DFT results

Q: What does PBE+D3(BJ) give for LGSe [P6̄m2]?
A: The density is 4.062 g/cm³, the mean distance to the nearest neighbour is 2.441 Å and the lattice constant a is 3.716 Å.
Experiment gives LiGaSe2 (Pna21) a density of 4.24 g/cm³ (single crystal, calculated from X-ray cell).